formula & symmetry & method & result \\
\hline
Al2 Ga1 In1 N5 Sc1 & Cm & r²SCAN & conduction-band effective mass 0.31 m_0 \\
I6 Po1 Rb2 & I4/m & HSE & calculated minimum direct energy gap 2.838 eV \\